DFT results

A Sr–Si defect pair (Sr_Hf–Si_Hf) in monoclinic HfO2 (P21/c, no. 14) (charge -2, C1 symmetry, atom: the defect's Si, with 4 O as neighbours) was studied in r2SCAN, where its single-atom (Einstein) wavenumber (stiffest axis, with all other atoms held) equals 637 cm-1, its single-atom (Einstein) wavenumber (middle axis, with all other atoms held) equals 611 cm-1 and its single-atom (Einstein) wavenumber (softest axis, with all other atoms held) equals 557 cm-1.

a 5-layer stack of WS2 in AbA CaC AbA BcB CbC stacking (sites lettered from the bottom, anions in capitals) was studied in rev-vdW-DF2 (remark: not checked against measurements), where its mean electrostatic potential at layer 2's atoms minus layer 1's (from the bottom) equals 68.5 mV, its mean electrostatic potential at layer 3's atoms minus layer 2's (from the bottom) equals -60.7 mV, its mean electrostatic potential at layer 4's atoms minus layer 3's (from the bottom) equals -61.3 mV and its mean electrostatic potential at layer 5's atoms minus layer 4's (from the bottom) equals -8.9 mV.

Within rev-vdW-DF2, the elementary step CH3N(CH)CH2* + O* → CH3N(C)CH2* + OH* on Mo(110) is found to have a C-H distance in the transition state (breaking bond) of 1.53 Å, a H-O distance in the transition state (forming bond) of 1.21 Å, a magnitude of the transition state's imaginary frequency (rigid slab) of 1395 cm-1, a net Bader charge on the adsorbate in the transition state of -1.86 e and a zero-point correction to the forward barrier of -0.11 eV.

An ordered monolayer of the phosphonic acid C12H27O3P (R-PO(OH)2 → RPO3H* + ½ H2, R = dodecyl) on adsorbate-free Ag(111) surface (packing density 3.97 molecules/nm², 2 per supercell) was studied in rev-vdW-DF2 (remark: this kind of calculation missed its lab check), where its monolayer thickness (from the uncoated surface's top atom to the molecules', not counting H) equals 13.4 Å.

A self-supporting film (orientation (110), thickness 1.84 nm) of CuAl2 (I4/mcm, no. 140) (17-layer slab, Al-terminated on both sides, outermost Al–Al interlayer spacing 1.35 Å before relaxation, ordered F adlayer on the top surface at 4.9 atoms/nm²) was studied in r2SCAN, where its density of states at the Fermi level (per atom of the conductor) equals 0.313 states/(eV atom).

a Pt adatom on a pseudomorphic monolayer of Ag on Pt(111) was studied in transition-state theory on RPBE with PBEsol's prefactor (remark: not checked against measurements; the added element's arrangement is assumed; only a scale, as the barrier is under 3 kT), where its rate per path of hopping in the easiest direction (25 °C) equals 1.6e+11 s⁻¹, its rate per path of hopping in the easiest direction (100 °C) equals 2.6e+11 s⁻¹, its rate per path of hopping in the easiest direction (250 °C) equals 4.5e+11 s⁻¹ and its rate per path of hopping in the easiest direction (400 °C) equals 6e+11 s⁻¹.

Within PBE0-D3(BJ)/SMD//B3LYP-D4 with no outer waters, the aqueous conversion of [In(C4H5NO4)(H2O)3]⁺ (octahedral, singlet, ligand bound by 1 amine N and 2 carboxyl O) to [In(C4H5NO4)(H2O)4]⁺ (capped trigonal prismatic, singlet, ligand bound by 1 amine N and 2 carboxyl O) (balanced by liquid water; ligand, in any protonation state: L-aspartate) (remark: not checked against measurements) is found to have a standard Gibbs energy change at 25 °C of 18.6 kJ/mol.

Within r2SCAN, an O atom (bonded to 2 In and 2 Ga; 2.72 Å from the defect) at an O vacancy holding two H (charge 0; as two H on metals; the missing O was bonded to 1 In and 2 Ga; nearest metals Ga at 1.9 Å, Ga at 2.0 Å, In at 2.2 Å, In at 3.2 Å and Ga at 3.2 Å) in amorphous indium-gallium oxide (1:1 In:Ga) (remark: not checked against measurements; a learned potential made the glass; with the core hole its sign may differ) is found to have an initial-state O 1s binding-energy shift (relative to its element's mean in the defect-free film) of 0.68 eV and an initial-state O 1s binding-energy shift (relative to the same atom without the defect) of 0.13 eV.

Within rev-vdW-DF2 on r²SCAN+rVV10 geometries, a lone iridium (Ir) atom on free-standing monolayer h-BN with a six-atom vacancy cluster forming one ring (remark: the same calculation in r2SCAN+rVV10 missed its lab check) is found to have a binding energy (at its deepest site, against the free atom, positive if bound) of 7.34 eV and an energy relative to an adatom on the pristine sheet (at its deepest site) of -6.34 eV.

the HfCl(OH)⁻ + OH channel of dissociative attachment to HfCl(OH)2 in the gas phase was studied in CCSD(T)//ωB97X-D3(BJ) (remark: not checked against measurements), where its thermochemical threshold energy at 0 K equals 4.73 eV.

A C atom (bonded to 3 H and C) of intact adsorbed acetic acid on clean α-Al2O3(0001) slab (adsorbed at a surface density of 0.73 × 10¹⁴ per cm²) was studied in HSE06 ΔSCF on r²SCAN+rVV10 geometries (remark: not checked against measurements; at best metastable, as a reacted form is lower), where its core-level C 1s binding-energy shift (relative to C bonded to 3 H and C in gaseous AcOH) equals -0.35 eV.

the aqueous cleavage of the Si-O bond of Si(OSiH3)2F-OSiH3 (a cluster model of SiO2) by water (helped by NH3) (3 further explicit waters, etchant at 1 mol/L, an alternative to the lowest path found, associative path) was studied in PBE0-D3(BJ)/SMD//B3LYP-D4 (remark: this method missed its lab check), where its Gibbs energy barrier at 25 °C (largest rise from the reactants or any minimum reached first) equals 61.1 kJ/mol.

Na adatom on free-standing monolayer 2H-WSe2 was studied in HSE06 (remark: such sites, shapes and spins missed their lab check), where its net spin moment (charge +1) equals 0.0 μB, its distance from the Na atom to its nearest neighbour, Se (charge +1) equals 2.94 Å, its height of the Na atom above the sheet's outer atomic plane (charge +1) equals 2.23 Å, its Bader charge of the Na atom (charge +1) equals 0.91 e, its net spin moment (charge 0) equals 1 μB and its distance from the Na atom to its nearest neighbour, Se (charge 0) equals 2.91 Å.

the loss of one H atom from adsorbed CH4 to the Rh(111) surface, leaving CH3* and H* was studied in RPBE//rev-vdW-DF2, where its energy of the transition state relative to the gas-phase reactant equals 1.03 eV.

A Ga atom (bonded to 5 O; 3.90 Å from the defect) at an O vacancy holding one H (charge -1; as H on metal; the missing O was bonded to 3 In and 1 Zn; nearest metals In at 1.7 Å, In at 2.1 Å, In at 2.5 Å, In at 2.7 Å and Zn at 3.7 Å) in amorphous In-Ga-Zn-O (In:Ga:Zn = 3:1:2) was studied in LAK on r²SCAN geometries (remark: such values missed their lab check; a learned potential made the glass; it may ionize in a larger cell; metals trap two of the electrons, and in HSE06 such forms are almost never as stable as charge +1), where its quadrupole coupling C_Q of ⁷¹Ga equals -20.2 MHz.

a vacuum-separated ZrO2 (001) slab containing 6 cation planes and constructed from the non-centrosymmetric orthorhombic structure (space group Pca2_1) (polar c axis, 1×2 supercell, 2 OH⁻ adsorbed on the positive surface and as many H⁺ on the negative, 2 Al substituting for Zr and 1 O vacancy, all per 53 Å² cell, dopants in the central layers) was studied in LDA on r²SCAN+rVV10 geometries (remark: not checked against measurements; the doped film is only metastable; sensitive to the arrangement of H; its sign can depend on which middle layer the dopants took), where its change on doping in the vacuum-level step (polarization's positive face minus polarization's negative face) equals 0.25 eV.